Simulation summary

Formula  Space group  System  Method  Remark  Result
•Si≡N3 defect near the interface of Si3N4 on polar-face GaN  -  5.1 Å into the amorphous Si3N4 from interface 2, the N face, (000-1), of GaN against Si3N4, total charge 0, reaction: Si• + HF → Si-F + H  DFT (r2SCAN)  one path at one site in one model; the start was held apart, and is no minimum; a higher saddle may be missing; more than one step, with one saddle converged; the path dips below its start; not checked against measurements  forward barrier 0.19 eV
aqueous cleavage of the Si-B bond of SiH2(OH)-BH3⁻ (a cluster model of boron-doped silicon) by HF  -  3 more waters included explicitly, 1 mol dm⁻³ etchant, proceeds directly with no adduct  LC-ωPBE-D3(BJ)/SMD//B3LYP-D4  this method missed its lab check  Gibbs energy of the reactant complex relative to the separated reactants (25 °C) 20.1 kJ/mol; Gibbs energy of the first transition state relative to the separated reactants (H transfer, 25 °C) 75.5 kJ/mol; Gibbs energy of the intermediate relative to the separated reactants (with the bond whole, 25 °C) 21.8 kJ/mol; Gibbs energy of the product complex relative to the separated reactants (25 °C) -77.5 kJ/mol
interstitial H in amorphous InGaZnO4 (cooled at 3 K/ps)  -  mean over samples, Fermi level at the conduction band minimum, against ½H2  DD-PBE0  a learned potential made the glass; the activation energy is too high, to judge by measurements  lowest formation energy plus long-range migration barrier (charge +1) 0.76 eV
NiCl2(10-14) surface  -  top Ni atom (originally bonded to 5 Cl) carrying 1 N2H4, 1.44 nm^2 surface supercell  r²SCAN+rVV10  -  Bader charge of the Ni atom 1.12 e; total Bader charge of the ligands 0.17 e; outward displacement of the Ni atom 0.23 Å; length of the Ni atom's shortest bond to the surface 2.37 Å; number of the Ni atom's remaining bonds to the surface 5
CH2 on Si-terminated hexagonal MoSi2(10-11)  -  -  optB88-vdW//rev-vdW-DF2  the same calculation in rev-vdW-DF2 missed its lab check  formation energy (against CH4(g) and H2(g)) 0.39 eV
(110) facet of Mo5Si3, Si-terminated, with adsorbed Si atoms  -  cell cross-section 1.01 nm^2  r²SCAN+rVV10//rev-vdW-DF2  not checked against measurements  mean formation energy per adsorbate (17.9 per nm², against SiH4(g) and H2(g)) 0.01 eV
surface reaction AlH3Cl_ads → AlH3_ads + Cl_ads on single-crystal Ir(111)  -  -  harmonic transition-state theory on RPBE//rev-vdW-DF2  a bond is so stretched that an adsorbate may be little more than its pieces; the barrier may be far too high, as the path may not begin at the reactant's lowest pose  log10 of the forward rate constant in s⁻¹ (200 °C) -3.8; log10 of the forward rate constant in s⁻¹ (300 °C) -1.0; log10 of the forward rate constant in s⁻¹ (400 °C) 1.0; log10 of the backward rate constant in s⁻¹ (300 °C, per site at unit coverages) 11.2
bare GaP(110)  -  reaction Be (adatom) + Ga (top layer) → Be (top layer) + Ga (adatom) (an adatom's exchange into the top layer), periodic surface cell, 1.25 nm²  transition-state theory on r²SCAN+rVV10  not checked against measurements  log10 of the rate constant of crossing the barrier in s⁻¹ (from an intermediate, 400 °C) 6.6; log10 of the rate constant of crossing the barrier in s⁻¹ (from an intermediate, 550 °C) 7.7; log10 of the rate constant of crossing the barrier in s⁻¹ (from an intermediate, 700 °C) 8.5
β-Si3N4  P63/m  Al on Si's site next to interstitial H, in its lowest form at each charge  hybrid DFT (HSE06)  not checked against measurements  relaxation volume (charge 0) 6.1 Å³; slope of the formation energy with tensile biaxial strain in the (001) plane (charge 0) -145 meV/%; slope of the formation energy with tensile strain under uniaxial stress along [100] (charge 0, minimum over orientations) -55 meV/%; slope of the formation energy with tensile strain under uniaxial stress along [100] (charge 0, maximum over orientations) -21 meV/%
bixbyite In2O3  Ia-3  Cu on In's site, charge +1, spin 3/2, on the In site with 6 O at a mean 2.18 Å, about C1 symmetry, nucleus: O with 1 Cu at 2.05 Å and 3 In at 2.17 to 2.22 Å, 2.05 Å from the atom with the most spin  DD-PBE0 on HSE06 geometries  the ground state is unsure  isotropic ¹⁷O hyperfine coupling a -15.6 MHz; axial ¹⁷O hyperfine coupling b (A∥ = a + 2b) -9.54 MHz; quadrupole coupling eQVzz/h of ¹⁷O -3.36 MHz; net spin on the atom (in its Voronoi cell) 0.166 electrons
Li–Os pair (neutral atoms, isolated)  -  osmium projectile, lithium target at rest, energies in the laboratory system, classical scattering by the repulsive branch of the lowest state identified  scalar-relativistic r²SCAN  not checked against measurements  nuclear stopping cross section (at 2841 eV) 398 eV Å²; nuclear stopping cross section (at 8523 eV) 660 eV Å²; nuclear stopping cross section (at 28411 eV) 1010 eV Å²; nuclear stopping cross section (at 85232 eV) 1290 eV Å²
AlN with an amorphous structure  -  reaction Al-N + NH3 → Al-NH2 + H-N of one molecule with one Al-N bond, at one 1.86 Å bond picked for a low transition state, with the attacked Al bonded to 4 N, and the leaving N to 4 Al at angles of 86°, 107° and 162° to the bond, with the molecule beside it, before it reacts  r²SCAN+rVV10  a learned potential made the glass; other bonds change too  distance from the attacked Al to the leaving N 1.91 Å; distance from the attacked Al to the molecule's N 2.66 Å; distance from the molecule's N to the transferred H 1.07 Å; distance from the leaving N to the transferred H 1.58 Å
hydrogenated a-SiCN containing 39 atom % H (Si36N22C28H54 supercell)  -  reaction Si-CH3 + H2 → Si-H + CH4 of one molecule with one Si-CH3 bond, after reaction at one Si–C bond (1.86 Å) chosen for its low-lying transition state, where the attacked Si had 3 N and 1 C neighbors and the leaving C had 3 H and 1 Si, at 109°, 112° and 113° to the bond  r²SCAN+rVV10  the glass is a bond-switching model  Bader charge of the attacked Si 3.00 e; Bader charge of the molecule's attacking H -0.68 e
gaseous C20H28N8Si (SMILES Cc1cc(C)n([Si](n2nc(C)cc2C)(n2nc(C)cc2C)n2nc(C)cc2C)n1)  -  from the crystal with space group P-1, 4 formula units per primitive cell  rev-vdW-DF2  -  dipole moment 0.02 D; mean Si-N bond length 1.741 Å
Mg/Si co-substituted wurtzite Al0.75Sc0.25N with cation-site fractions of 8.33% Mg and 8.33% Si  -  unstressed single-domain crystal, disorder represented by a single Al28Sc12Si4Mg4N48 quasirandom cell  hybrid DFT (HSE06)  not checked against measurements  piezoelectric constant e33 2.27 C/m²; piezoelectric constant e31 -0.70 C/m²; piezoelectric constant e15 -0.28 C/m²; piezoelectric constant e31,f of a clamped film -1.90 C/m²
outward diffusion of O at the Ni/Si-terminated NiSi(111) surface  -  axes b < a < c, the most weakly bound atom of an adsorbed layer of 5.2 O atoms/nm² (4 per cell), with the others left on the surface, from its most stable site 2.15 to 4.3 Å deep to that up to 2.15 Å deep  r²SCAN+rVV10 + harmonic transition-state theory on rescaled rev-vdW-DF2 geometries and vibrations  not checked against measurements; the layer reconstructs the surface, and other reconstructions may be lower; a lower route may have been missed  log10 of the rate constant in s⁻¹ (200 °C) 2.0; log10 of the rate constant in s⁻¹ (300 °C) 4.0; log10 of the rate constant in s⁻¹ (400 °C) 5.3
bare W(110) slab  -  tetrakis(dimethylamido)hafnium adsorbed on a full inhibitor layer of 1,2,4-triazole (bound by triazole → C2H3N3*; 2.7 per nm²), simulation cell cross-section 1.48 nm²  rev-vdW-DF2//r²SCAN+rVV10  not checked against measurements  molecular adsorption energy (negative if bound) -1.15 eV
intermediate in the aqueous cleavage of the Zn-O bond of Zn(OH)(H2O)2-OZn(OH)(H2O)2 (a cluster model of an oxide of In, Ga, Zn or Sn, such as IGZO or ITO) by HF  -  3 further explicit waters, etchant at 1 mol/L, a path on which the metal first binds the new group; at this point: with the bond whole and a new group other than water on the metal  ωB97M-V/SMD//B3LYP-D4  -  Zn-O Wiberg bond order (bond to the leaving group) 0.16; intrinsic atomic orbital charge on the central Zn 1.56 e; intrinsic atomic orbital charge on the leaving O -1.10 e; Zn-F Wiberg bond order (new bond) 0.19
rutile (titanium dioxide)  -  V_Ti, charge -1, spin 1/2, about C1 symmetry, nucleus: O with 1 O at 1.30 Å and 2 Ti at 2.14 to 2.37 Å, 1.3 Å from the atom with the most spin  r²SCAN on HSE06 geometries  this charge is never the stable one; the state is in doubt; in a test radical the isotropic part was over 25% off the all-electron value  isotropic ¹⁷O hyperfine coupling a -54.7 MHz; axial ¹⁷O hyperfine coupling b (A∥ = a + 2b) -67.8 MHz
ReF6 adsorbed on hydroxylated α-Al2O3(0001), with 15.3 bridging OH per nm²  -  coverage 0.73 per nm², intact  ωB97M-V//r²SCAN+rVV10  not checked against measurements; a bond of the surface opens  adsorption energy (negative if bound) -1.21 eV
unmodified copper (100)  -  ordered monolayer of the alkyne C14H26 (R-C≡CH → RCC* + ½ H2, R = dodecyl), packing density 3.94 molecules/nm², 1 per supercell  rev-vdW-DF2  this kind of calculation missed its lab check; such tilts were far too large  tilt of the tails from the surface normal 48 degrees
SiBr3 on Si-terminated tetragonal WSi2(112)  -  -  rev-vdW-DF2  -  net Bader charge on the adsorbate -0.29 e; work function change on adsorption (one adsorbate per 1.24 nm²) 0.35 eV; highest harmonic wavenumber of the adsorbate 432 cm-1
polar orthorhombic hafnium oxide  Pca2_1  C_Hf  DD-RSH-CAM  a charge may not be stable; the carriers may be the host's own  transition level above valence band (+4/+3) 1.29 eV; transition level below conduction band (+4/+3) 5.81 eV; transition level above valence band (+3/+2) 1.44 eV; transition level below conduction band (+3/+2) 5.67 eV; transition level above valence band (+2/+1) 1.56 eV; transition level below conduction band (+2/+1) 5.54 eV
aqueous conversion of [CeCl(H2O)7]²⁺ (dodecahedral, doublet) to [CeCl(H2O)6]²⁺ (capped trigonal prismatic, doublet)  -  atom balance closed with H2O(liq)  PBE0-D3(BJ)/SMD//B3LYP-D4 with no outer waters  not checked against measurements  standard Gibbs energy change at 25 °C 5.6 kJ/mol